First-principles data

Ti<sub>2</sub>LaKO<sub>6</sub> (No. 121) (uniaxially strained by +2% along [001], zero transverse strain) was studied in PET-OMat-S (machine-learned potential), where its E(ε) − E(0) equals 4.216 meV atom⁻¹ and its stress along the uniaxial loading direction (positive for tension) equals 5.407 GPa. ordered PbZr<sub>0.5</sub>Ti<sub>0.5</sub>O<sub>3</sub> (No. 99) ((110) plane strained biaxially by -1.2%) was studied in DFT (PBEsol), where its E(ε) − E(0) equals 2.669 meV atom⁻¹ and its mean in-plane normal stress in the tension-positive convention equals -2.618 GPa. TaScSr<sub>2</sub>O<sub>6</sub> (No. 123) ([110]–[001] shear strain: +3.6%) was studied in PET-OMat-S+D3(BJ) (machine-learned potential), where its E(ε) − E(0) equals 3.768 meV atom⁻¹ and its τ equals 2.512 GPa. rhombohedral barium titanate ((0001) plane strained biaxially by -1.6%) was studied in DFT (LDA), where its E(ε) − E(0) equals 8.162 meV atom⁻¹ and its mean in-plane normal stress in the tension-positive convention equals -6.960 GPa. Ni<sub>6</sub>CoMn (No. 123) (-0.5% uniaxial strain parallel to [001]) was studied in MEAM (force field), where its E(ε) − E(0) equals 0.114 meV atom⁻¹ and its stress along the uniaxial loading direction (positive for tension) equals -0.682 GPa. VCo2NiSi2 (Pmc21) (+2.4% biaxial strain in the (001) plane) was studied in DFT (PBE) (remark: doubtful), where its E(ε) − E(0) equals 10.81 meV atom⁻¹. Within PET-MAD-S 1.6 (machine-learned potential), GeSi<sub>5</sub> (No. 119) ((110) plane strained biaxially by -1%) is found to have an E(ε) − E(0) of 1.773 meV atom⁻¹ and a mean in-plane normal stress in the tension-positive convention of -1.438 GPa. Within DFT (PBEsol), WO3 (P4/nmm) (-4.5% biaxial strain in the (110) plane) is found to have an E(ε) − E(0) of 111.1 meV atom⁻¹ and a mean in-plane normal stress in the tension-positive convention of -32.66 GPa. Within PBE+D3(BJ), HfNCl (hafnium nitride chloride) (No. 166) ((0001) plane strained biaxially by +1%) is found to have an E(ε) − E(0) of 2.570 meV atom⁻¹ and a mean in-plane normal stress in the tension-positive convention of 2.508 GPa. Within MACE-MPA-0 (machine-learned potential), PtCoSi<sub>2</sub> (No. 26) ((001) plane strained biaxially by +2.25%) is found to have an E(ε) − E(0) of 13.04 meV atom⁻¹ and a mean in-plane normal stress in the tension-positive convention of 6.698 GPa. Within DFT (PBEsol), 4H-silicon carbide ((10-10) plane strained biaxially by -0.5%) is found to have an E(ε) − E(0) of 0.918 meV atom⁻¹ and a mean in-plane normal stress in the tension-positive convention of -2.789 GPa. Within GFN1-xTB (tight binding), In6SbAs5 (P3m1) (-1% uniaxial strain along [0001]) is found to have an E(ε) − E(0) of 0.448 meV atom⁻¹ and a stress along the uniaxial loading direction (positive for tension) of -0.474 GPa. epsilon-tantalum nitride (No. 189) ((0001) plane strained biaxially by -3%) was studied in PET-OMAD-S (machine-learned potential), where its E(ε) − E(0) equals 41.51 meV atom⁻¹ and its mean in-plane normal stress in the tension-positive convention equals -20.92 GPa. ordered InP<sub>0.6</sub>As<sub>0.4</sub> (No. 160) (+1.5% uniaxial strain parallel to [0001]) was studied in GFN1-xTB (tight binding), where its E(ε) − E(0) equals 1.389 meV atom⁻¹ and its stress along the uniaxial loading direction (positive for tension) equals 1.115 GPa. Within DFT (PBEsol), ordered Si<sub>2.5</sub>Ge<sub>0.5</sub>N<sub>4</sub> (No. 9) ([001]–[010] shear strain: +4.5%) is found to have an E(ε) − E(0) of 7.963 meV atom⁻¹ and a τ of 5.182 GPa. La<sub>2</sub>SSe<sub>2</sub> (No. 187) ((10-10) plane strained biaxially by -1%) was studied in DFT (r2SCAN), where its E(ε) − E(0) equals 1.504 meV atom⁻¹ and its mean in-plane normal stress in the tension-positive convention equals -0.699 GPa.